First-principles data

| crystal | system | functional | remark | log10 of the uptake rate ratio, Ru(0001) versus hydroxyl-terminated Si3N4, 150 °C | log10 of the uptake rate ratio, Ru(0001) versus hydroxyl-terminated Si3N4, 250 °C |
|---|---|---|---|---|---|
| adsorbate-free Ru(0001) versus β-phase Si3N4(0001) with coverages of 6.0 OH nm⁻² and 6.0 NH nm⁻² | initial uptake of tricarbonyl(trimethylenemethane)ruthenium after the inhibitor aniline (100 Pa; a full layer wherever it stays), partial pressure of the precursor: 10 Pa | transition-state theory on r2SCAN+rVV10 (no better than guessing on published processes) | this method missed its lab check on sticking probabilities; first steps on ideal surfaces, not a film's selectivity; the slab has a lower form; this approach missed its lab check on selectivity; uptake on Ru(0001) may be too high; uptake on hydroxylated Si3N4 may be too low | 14.7 | 13.7 |